First-principles data

r2SCAN+rVV10 run on HgMnSe2 (P3m1) finished: theoretical Eg = 0.1 eV
r²SCAN run on tetragonal MgZn₄Ga₄ (I4/mmm, tetragonal) finished: zinc 3d occupation number per atom = 10, Zn 3d-band center vs. EF (occupied states) = -7.83 eV, gallium 4s occupation number per atom = 1.4, Ga 4s-band center vs. EF (occupied states) = -6.04 eV, gallium 4p occupation number per atom = 2.6, Ga 4p-band center vs. EF (occupied states) = -4.11 eV
r²SCAN run on trigonal CaGaIrO₆ (P-31c, trigonal) finished: volume = 13 Å³/atom
r2SCAN+U run on triclinic CuMn₂(PO₄)₂ (P-1, triclinic) finished: copper site moment = -0.66 μB, manganese site moment = 4.19 μB
r2SCAN+rVV10 run on monoclinic Co₃PtTe₈ (C2/m, monoclinic) finished: cobalt 3d occupation number per atom = 8.0, Co 3d-band center vs. EF (occupied states) = -1.62 eV, platinum 5d occupation number per atom = 8.9, Pt 5d-band center vs. EF (occupied states) = -4.11 eV, tellurium 5s occupation number per atom = 1.9, Te 5s-band center vs. EF (occupied states) = -11.58 eV
r2SCAN+rVV10 run on triclinic Cd(CH₄N₂S)₂(SCN)₂·2H₂O (P-1, triclinic) finished: second-order elastic constant C44 = 9.2 GPa, second-order elastic constant C55 = 7.7 GPa, second-order elastic constant C66 = 5.2 GPa, second-order elastic constant C14 = -2.7 GPa, second-order elastic constant C15 = -2.9 GPa, second-order elastic constant C16 = 3.4 GPa
r2SCAN+rVV10 shifted to the HSE06 gap run on orthorhombic C₁₀H₈N₆Se₂Zn (Cmce, orthorhombic) finished: direct absorption onset at α = 1 μm⁻¹ = 3.14 eV, theoretical onset–gap separation (E_onset − E_gap) = 0.11 eV, direct absorption onset at α = 10 μm⁻¹ = 3.93 eV, coefficient of direct absorption for 589 nm light = 0.00 per μm, ideal solar conversion efficiency of a 0.5 micron thick PV cell without phonon-assisted absorption = 2.9 %
r2SCAN+U run on monoclinic BaCu₂RhF₈ (C2/m, monoclinic) finished: Ba 5d partial density of states at the Fermi level per eV per Ba atom = 0.043, Cu 3d partial density of states at the Fermi level per eV per Cu atom = 2.27, Rh 4d partial density of states at the Fermi level per eV per Rh atom = 0.27, F 2p partial density of states at the Fermi level per eV per F atom = 0.11
r²SCAN run on TiNb2Mo6 (P-1) finished: imaginary part of the dielectric constant due to interband transitions at 0.5 eV = 87, imaginary part of the dielectric constant due to interband transitions at 0.75 eV = 59, imaginary part of the dielectric constant due to interband transitions at 1 eV = 50, imaginary part of the dielectric constant due to interband transitions at 1.25 eV = 41, imaginary part of the dielectric constant due to interband transitions at 1.5 eV = 34, imaginary part of the dielectric constant due to interband transitions at 2 eV = 27
r²SCAN run on tetragonal Ni₂Au₂In (P4/mbm, tetragonal) finished: spectral extent of optical hyperbolicity = 0.00 eV, average interband dielectric loss factor ε″ over the 800–2500 nm band = 38
r²SCAN run on orthorhombic Sc₃CS₂ (Immm, orthorhombic) finished: second-order elastic constant C11 = 247 GPa, second-order elastic constant C12 = 45.1 GPa, second-order elastic constant C13 = 71.7 GPa, second-order elastic constant C22 = 276 GPa, second-order elastic constant C23 = 52.3 GPa, second-order elastic constant C33 = 202 GPa
r2SCAN+rVV10 run on monoclinic CrTiSe₄ (P2/m, monoclinic) finished: second-order elastic constant C46 = 5.2 GPa
r²SCAN run on orthorhombic YIr₂Si₄ (Pnma, orthorhombic) finished: mean Bader charge on yttrium atoms = 1.67 e, mean Bader charge on iridium atoms = -2.11 e, mean Bader charge on silicon atoms = 0.64 e
r²SCAN run on trigonal BaVSbO₆ (P-31c, trigonal), Sb-121 Moessbauer spectrometry finished: antimony isomer shift referenced to InSb = 7.70 mm/s, quadrupole coupling eQV_zz at the Sb site = -0.36 mm/s, EFG tensor eigenvalue Vzz for Sb = 0.83 ×10²¹ V/m², asymmetry parameter of the electric field gradient at Sb = 0.00
r²SCAN run on tetragonal SrRhIrGa₂ (I-4m2, tetragonal) finished: EFG tensor eigenvalue Vzz for Sr = -8.62 ×10²¹ V/m², asymmetry parameter of the electric field gradient at Sr = 0.00, Sr NQCC (absolute value) = 63.6 MHz, Sr NQR frequency ν_NQR (highest line) = 10.6 MHz, EFG tensor eigenvalue Vzz for Rh = 7.32 ×10²¹ V/m², asymmetry parameter of the electric field gradient at Rh = 0.00
r²SCAN run on hexagonal HoCo₆Ge₆ (P6/mmm, hexagonal) finished: unscreened free-electron (Drude) plasma energy = 2.20 eV, lowest plasmon energy = 19.19 eV, solar absorptance at zero transmittance = 47 %, T_vis of a 10 nm film = 26 %, average interband dielectric loss factor ε″ over the 800–2500 nm band = 43
r2SCAN+rVV10 run on BaIn2Se2S2 (Cccm) finished: dE_g/dP = 33.5 meV/GPa, theoretical band gap volume deformation potential = -1.07 eV, theoretical dE_g^dir/d ln V = -1.07 eV, bulk modulus under hydrostatic loading = 31.9 GPa
r²SCAN run on tetragonal Y₅NiSe₄ (I4/m, tetragonal) finished: d ln M/d ln V = 10.7, bulk modulus under hydrostatic loading = 67.6 GPa
r²SCAN run on tetragonal Ce₂CoIn₈ (P4/mmm, tetragonal) finished: Co–In nearest-neighbor distance = 2.74 Å, nearest-neighbour spacing d(In–In) = 2.87 Å, Ce–In nearest-neighbor distance = 3.27 Å
r²SCAN run on triclinic CaPuO₂(SeO₃)₂ (P-1, triclinic) finished: saturation magnetic polarisation Js = 0.13 T
r2SCAN shifted to the HSE06 gap run on monoclinic Rb₂PbHgO₄ (C2, monoclinic) finished: refractive index in the long-wavelength limit = 1.99, high-frequency relative permittivity = 3.95, index of refraction n for 589 nm light = 2.10, birefringence in the long-wavelength limit = 0.240, Δn(589 nm) = 0.255, direct absorption onset at α = 1 μm⁻¹ = 2.82 eV
r2SCAN shifted to the HSE06 gap run on K3Na2TlF6 (C2/m) finished: n(589 nm) at 38° from c = 1.54, index of refraction at 25° to the a-axis for a wavelength of 589 nm = 1.56, refractive index at 589 nm for light polarized along b = 1.58
r2SCAN+rVV10 run on trigonal RbLiCeCl₆ (P-31c, trigonal) finished: EFG tensor eigenvalue Vzz for Rb = -1.84 ×10²¹ V/m², asymmetry parameter of the electric field gradient at Rb = 0.00, Rb NQCC (absolute value) = 5.95 MHz, Rb NQR frequency ν_NQR (highest line) = 2.98 MHz, EFG tensor eigenvalue Vzz for Li = -0.015 ×10²¹ V/m², asymmetry parameter of the electric field gradient at Li = 0.00
r²SCAN run on La2Zn4SnGe3 (P-4m2) finished: EFG tensor eigenvalue Vzz for La = 2.21 ×10²¹ V/m², asymmetry parameter of the electric field gradient at La = 0.34, La NQCC (absolute value) = 11.0 MHz, La NQR frequency ν_NQR (highest line) = 2.33 MHz, EFG tensor eigenvalue Vzz for Sn = -16.6 ×10²¹ V/m², asymmetry parameter of the electric field gradient at Sn = 0.00
r²SCAN run on YAg3Zn8 (P3m1) finished: nearest-neighbour spacing d(Zn–Zn) = 2.50 Å, Ag–Zn nearest-neighbor distance = 2.92 Å, Y–Zn nearest-neighbor distance = 2.98 Å
r²SCAN run on monoclinic Ni₂RhSn (C2/m, monoclinic) finished: volume = 14 Å³/atom
r²SCAN run on cubic Y₂IrPd (Fm-3m, cubic) finished: Y–Ir nearest-neighbor distance = 2.99 Å, Y–Pd nearest-neighbor distance = 2.99 Å
r2SCAN+rVV10 run on monoclinic Ba₂Ag₂S₃ (C2/m, monoclinic) finished: electron DOS effective mass = 0.36 m0, conduction band effective density of states Nc at 300 K = 5.3e+18 per cm³, energy offset of the second conduction band from the first = 0.65 eV, hole mass = 0.86 m0, mdh* = 1.7 m0, effective density of states in the valence band at 300 K = 5.5e+19 per cm³
r²SCAN run on Mg2Ag9In (P4/mmm) finished: volume-specific absorption cross-section σ_abs/V of a small sphere in H₂O (400–700 nm) = 25 μm²/μm³, volume-specific absorption cross-section σ_abs/V of a small sphere in H₂O (700–1350 nm) = 0.73 μm²/μm³
r2SCAN+rVV10 run on orthorhombic Cs₂LiScBi₂ (Ibam, orthorhombic) finished: EFG tensor eigenvalue Vzz for Bi = 22.6 ×10²¹ V/m², asymmetry parameter of the electric field gradient at Bi = 0.23, Bi NQCC (absolute value) = 231 MHz, Bi NQR frequency ν_NQR (highest line) = 38.3 MHz
r2SCAN+rVV10 run on triclinic C₁₆H₁₈CdN₁₂O₂S₂ (P-1, triclinic) finished: mean Bader charge on cadmium atoms = 1.39 e, mean Bader charge on carbon atoms = 0.59 e, mean Bader charge on oxygen atoms = -1.21 e, mean Bader charge on nitrogen atoms = -1.17 e, mean Bader charge on hydrogen atoms = 0.30 e, mean Bader charge on sulfur atoms = 0.13 e
r²SCAN run on Y3CoC4 (Immm) finished: ρ × λ (worst axis) = 83.3 ×10⁻¹⁶ Ω m²